We ran HSE on Y on Hf's site next to Zr on Hf's site in HfO2 (Pca21) (charge 0, spin 1/2, about C1 symmetry, nucleus: Hf with 7 O at 2.02 to 2.22 Å, 2.2 Å from the atom with the most spin) (remark: the electron may be partly the host's own; the isotropic part lacks core polarization) and found that its ¹⁷⁷Hf HFC principal value A_ii (lowest in magnitude) is -20.9 MHz, its ¹⁷⁷Hf principal hyperfine coupling constant (middle by magnitude) is -22.3 MHz and its largest-magnitude principal value of the ¹⁷⁷Hf hyperfine tensor is -24.0 MHz. We ran HSE on a Fe-for-Hf substitution (Fe_Hf) in HfZrO4 (Pc) (polar orthorhombic phase, Hf and Zr in alternate (001) planes, charge +1, spin 5/2, about C1 symmetry, nucleus: Hf with 7 O at 2.02 to 2.29 Å, 4.07 Å from the atom with the most spin) (remark: hardly checked against measurements for such a metal; a lower, rearranged state exists; the isotropic part lacks core polarization) and found that its ¹⁷⁷Hf HFC principal value A_ii (lowest in magnitude) is -2.63 MHz, its ¹⁷⁷Hf principal hyperfine coupling constant (middle by magnitude) is -2.80 MHz and its largest-magnitude principal value of the ¹⁷⁷Hf hyperfine tensor is -2.83 MHz.